DFT results

compound  case  method  remark  Cu–H bond length [Å]  shortest Cu–Cu bond length [Å]  longest Cu–Cu bond length [Å]  copper–aluminum bond distance to the adsorbate [Å]
pristine Cu(111)  surface Cu atom (bonded to H and 9 Cu, and to Al of the adsorbate; 0.1 Å above the adsorbate-free surface's top heavy atom) beside the adsorbed product of the step AlHMe2 → AlMe2* + H*, coverage 1.14 per nm²  r2SCAN+rVV10  the product may have lower forms  1.72  2.51  2.58  2.63